Crystal, System, Functional, Remark, Result
bond scission of adsorbed CH3C(O)CHC(CH2)O that gives CH3CCHC(CH2)O* and O* on molybdenum (321), -, RPBE//rev-vdW-DF2, -, "ETS − EIS, with the adsorbed reactant as initial state 1.15 eV"
the reaction Al(CH3)3Cl* → Al(CH3)2Cl* + CH3* on Al-terminated θ-CuAl2(001), -, optB88-vdW//rev-vdW-DF2, the same calculation in rev-vdW-DF2 missed its lab check; the saddle has no imaginary mode on a rigid slab; an earlier saddle may be higher, "ETS − EIS, with the adsorbed reactant as initial state 0.30 eV"
bond scission of adsorbed CH2CH2CH2C that gives CHCH2CH2C* and H* on ruthenium (0001), -, r²SCAN+rVV10//rev-vdW-DF2, the same calculation in rev-vdW-DF2 missed its lab check, "ETS − EIS, with the adsorbed reactant as initial state 0.37 eV"
reaction Ru(OH)* → RuO* + H* on Ru/Si-terminated CsCl-type RuSi(110), -, RPBE//rev-vdW-DF2, -, "ETS − EIS, with the adsorbed reactant as initial state 1.68 eV"
elementary step CH3NC(CH3)NCH2* → CH3CNCH3* + CH2N* on Al3Sc(111) with mixed Al/Sc termination, -, RPBE//rev-vdW-DF2, -, "ETS − EIS, with the adsorbed reactant as initial state 1.08 eV; apparent activation energy relative to the gas-phase reactant -0.62 eV"
the reaction PH3* → PH2* + H* on Si-terminated MnP-type RhSi(011) (axes b < a < c), -, rev-vdW-DF2, "this method missed its lab check; the barrier may be too low, as DFT didn't follow the whole path", "ETS − EIS, with the adsorbed reactant as initial state 0.39 eV; apparent activation energy relative to the gas-phase reactant -0.73 eV"
acetylacetonate release Ir(C2H4)(acac)* → Ir(C2H4)* + acac* on iridium (211), acac: acetylacetonate, r²SCAN+rVV10//rev-vdW-DF2, the same calculation in rev-vdW-DF2 missed its lab check, "ETS − EIS, with the adsorbed reactant as initial state 0.46 eV"
fragmentation of adsorbed Al(CH3)2ClF into Al(CH3)ClF and CH3 adspecies on Al-terminated Al3Ta(110), -, optB88-vdW//rev-vdW-DF2, the same calculation in rev-vdW-DF2 missed its lab check, "ETS − EIS, with the adsorbed reactant as initial state 0.95 eV"
cyclo[CH(SiCl)CHCHCHCH](ad) → C5H5(ad) + SiCl(ad) step on the Si termination of hexagonal MoSi2(10-11), -, rev-vdW-DF2, this method missed its lab check, "ETS − EIS, with the adsorbed reactant as initial state 0.94 eV"
the reaction Ti(NH2)F* → Ti(HF)(NH)* on N/Ti-terminated TiN(100), -, rev-vdW-DF2, "this method missed its lab check; probably too high; only an estimate, as no saddle converged; a reactant or product has no intact minimum", "ETS − EIS, with the adsorbed reactant as initial state 2.94 eV"
SiH3Cl(ads) → SiH3(ads) + Cl(ads) on Si-terminated tetragonal WSi2(112), -, rev-vdW-DF2, this method missed its lab check, "ETS − EIS, with the adsorbed reactant as initial state 0.27 eV; apparent activation energy relative to the gas-phase reactant -0.07 eV"
HN(CH3)2(ads) → N(CH3)2(ads) + H(ads) on Si-terminated TaSi2(10-12), -, RPBE//rev-vdW-DF2, -, "ETS − EIS, with the adsorbed reactant as initial state 1.17 eV; apparent activation energy relative to the gas-phase reactant 0.68 eV"